DFT results

(0001) cleavage through a layer of substitutional Cd on Ru sites in hexagonal ruthenium (space group P6$_3$/mmc, no. 194) (Cd areal density 3.95 nm⁻², i.e. 1 per 4 in-plane primitive cells, uncharged cell, interlayer spacing 2.13 Å at the cut) was studied in r2SCAN+rVV10 on r2SCAN geometries (remark: not checked against measurements; r2SCAN probably overstates the clean faces' magnetism), where its Griffith work of fracture after relaxation (both fracture surfaces together) equals 5.04 J m-2.
Cleavage along the (01$\bar{1}$2) plane of hexagonal titanium disilicide (space group P6$_2$22, no. 180) (C40, Si terminations of 1 and 2 Si/cell on the two faces, interlayer distance at the cut 0.44 Å) was studied in RPBE on rescaled r2SCAN geometries (remark: not checked against measurements), where its ideal work of separation to form two surfaces relaxed with (1×1) periodicity equals 3.51 J m-2, its unrelaxed work of separation (both surfaces combined) equals 4.04 J m-2 and its peak cohesive stress in unrelaxed cleavage, approximated by the stress at r2SCAN's peak-stress opening equals 28.2 GPa.
Cleavage on the (0001) plane of Ti2AlC (space group P63/mmc) (MAX-phase structure, cut between atomic planes 2.28 Å apart, with Ti outermost on one side and Al on the other) was studied in PBEsol on rescaled r2SCAN geometries (remark: not checked against measurements), where its ideal work of separation to form two surfaces relaxed with (1×1) periodicity equals 4.05 J m-2, its unrelaxed work of separation (both surfaces combined) equals 4.09 J m-2 and its peak cohesive stress in unrelaxed cleavage, approximated by the stress at r2SCAN's peak-stress opening equals 26.0 GPa.
Within r2SCAN+rVV10 on r2SCAN geometries, cleavage on the (210) plane of ZrN (space group Fm-3m) (with a stepped cut in a cell of 4.59 × 10.25 Å) (remark: not checked against measurements; r2SCAN probably overstates the clean faces' magnetism) is found to have a relaxed W$_{sep}$ (two-surface total, lowest-energy r2SCAN geometry found) of 4.85 J m-2.